First-principles data

| Compound | Space group | System | Method | Remark | Result |
|---|---|---|---|---|---|
| Mn2CoNi5 | P4/mmm | iron-for-manganese substitution (next to 12 Ni), 1 out of 8 | DFT (PBEsol) | - | density of states within about 0.4 eV of the Fermi level 1.232 states/eV per atom; spin polarisation near the Fermi level 15.29 %; net spin moment of the cell 36.95 μB; largest spin moment on one atom 3.028 μB |
| PdAl2 | Fm-3m | Pt substituting for Pd, 25% Pt | DFT (r2SCAN) | doubtful | density of states within about 0.4 eV of the Fermi level 0.318 states/eV per atom |